scalar-relativistic r²SCAN predicts that the hafnium–gold neutral-atom pair in isolation (lowest unrestricted SCF solution located) has an expectation value of S² (1.6 Å apart) of 1.53, an expectation value of S² (1.8 Å apart) of 0.84, an expectation value of S² (2 Å apart) of 0.93 and an expectation value of S² (2.2 Å apart) of 1.02. scalar-relativistic r²SCAN predicts that the carbon–bismuth neutral-atom pair in isolation (lowest unrestricted SCF solution located) has an expectation value of S² (1.8 Å apart) of 0.87 and an expectation value of S² (2 Å apart) of 1.28. scalar-relativistic r²SCAN gives the sodium–technetium neutral-atom pair in isolation (lowest unrestricted SCF solution located) an expectation value of S² (0.5 Å apart) of 2.35, an expectation value of S² (0.6 Å apart) of 2.28, an expectation value of S² (0.7 Å apart) of 2.22, an expectation value of S² (0.8 Å apart) of 2.04, an expectation value of S² (0.9 Å apart) of 2.07 and an expectation value of S² (1 Å apart) of 2.04. scalar-relativistic r²SCAN gives an isolated pair of neutral Ar and Cu atoms (lowest electronic state found, spin-unrestricted) an expectation value of S² (1.1 Å apart) of 0.75, an expectation value of S² (1.2 Å apart) of 0.75, an expectation value of S² (1.3 Å apart) of 0.75, an expectation value of S² (1.4 Å apart) of 0.75, an expectation value of S² (1.5 Å apart) of 0.75 and an expectation value of S² (1.6 Å apart) of 0.75. scalar-relativistic r²SCAN predicts that an isolated pair of neutral K and Nb atoms (lowest electronic state found, spin-unrestricted) has an expectation value of S² (1.2 Å apart) of 6.01, an expectation value of S² (1.3 Å apart) of 6.02, an expectation value of S² (1.4 Å apart) of 6.02, an expectation value of S² (1.5 Å apart) of 6.02, an expectation value of S² (1.6 Å apart) of 6.03 and an expectation value of S² (1.8 Å apart) of 6.05. scalar-relativistic r²SCAN gives an isolated pair of neutral Be and Cr atoms (lowest electronic state found, spin-unrestricted) an expectation value of S² (0.3 Å apart) of 1.00, an expectation value of S² (0.35 Å apart) of 2.01, an expectation value of S² (0.4 Å apart) of 1.00, an expectation value of S² (0.45 Å apart) of 1.00, an expectation value of S² (0.5 Å apart) of 1.00 and an expectation value of S² (0.6 Å apart) of 1.00. scalar-relativistic r²SCAN predicts that the krypton–tantalum neutral-atom pair in isolation (lowest unrestricted SCF solution located) has an expectation value of S² (0.35 Å apart) of 0.76, an expectation value of S² (0.4 Å apart) of 0.76, an expectation value of S² (0.45 Å apart) of 3.75, an expectation value of S² (0.5 Å apart) of 0.80, an expectation value of S² (0.6 Å apart) of 0.77 and an expectation value of S² (0.7 Å apart) of 0.76. scalar-relativistic r²SCAN gives the silicon–gold neutral-atom pair in isolation (lowest unrestricted SCF solution located) an expectation value of S² (0.25 Å apart) of 0.76, an expectation value of S² (0.3 Å apart) of 0.75, an expectation value of S² (0.35 Å apart) of 0.76, an expectation value of S² (0.4 Å apart) of 0.76, an expectation value of S² (0.45 Å apart) of 0.76 and an expectation value of S² (0.5 Å apart) of 0.76. scalar-relativistic r²SCAN predicts that an isolated pair of neutral Li and Ir atoms (lowest electronic state found, spin-unrestricted) has an expectation value of S² (0.125 Å apart) of 0.00, an expectation value of S² (0.15 Å apart) of 0.00, an expectation value of S² (0.2 Å apart) of 0.00, an expectation value of S² (0.25 Å apart) of 0.00, an expectation value of S² (0.3 Å apart) of 0.00 and an expectation value of S² (0.35 Å apart) of 0.00. scalar-relativistic r²SCAN predicts that an isolated pair of neutral Li and Cl atoms (lowest electronic state found, spin-unrestricted) has an expectation value of S² (1.2 Å apart) of 0.00, an expectation value of S² (1.3 Å apart) of 0.00, an expectation value of S² (1.4 Å apart) of 0.00 and an expectation value of S² (1.5 Å apart) of 0.00. scalar-relativistic r²SCAN predicts that the xenon–lanthanum neutral-atom pair in isolation (lowest unrestricted SCF solution located) has an expectation value of S² (3.75 Å apart) of 3.75. scalar-relativistic r²SCAN gives the chlorine–argon neutral-atom pair in isolation (lowest unrestricted SCF solution located) an expectation value of S² (1.6 Å apart) of 0.75, an expectation value of S² (1.8 Å apart) of 0.75, an expectation value of S² (2 Å apart) of 0.75, an expectation value of S² (2.2 Å apart) of 0.75, an expectation value of S² (2.4 Å apart) of 0.76 and an expectation value of S² (2.6 Å apart) of 0.76.